* In2As4N3Sb3 [P3m1]: r²SCAN+rVV10 density 6.241 g/cm³, mean distance to the nearest neighbour 2.264 Å, lattice constant a 3.200 Å, lattice constant c 28.09 Å, mean distance from the As site to its first shell of neighbours 2.742 Å
* InGaSe2 [I4cm]: PET-MAD-S 1.6 (machine-learned potential) (remark: doubtful: it includes the strain energy of another functional's geometry) energy relative to the P3m1 structure 55.44 meV/atom
* Hf2CSi [Imm2]: LDA density of states within about 0.2 eV of the Fermi level 0.737 states/eV per atom, mean Fermi velocity 3.293 10⁵ m/s
* SnSb2O6 [R3]: PBEsol volume 15.0 Å³/atom